hydroxylated monoclinic HfO2(001), with 7.6 bridging OH per nm², surface Hf atom (bonded to 6 O, and to N of the adsorbate; 0.9 Å below the adsorbate-free surface's top heavy atom) beside the adsorbed product of the step O-H* + Hf(NEtMe)4 → O-Hf(NEtMe)3* + HNEtMe, coverage 0.95 per nm² by HSE06 ΔSCF on r2SCAN+rVV10 geometries (remark: its lab check passed, but had no case like this; the product may have lower forms; less sure for a transition metal in a compound) => core-level Hf 4f7/2 binding-energy shift (relative to the substrate's own line) -0.01 eV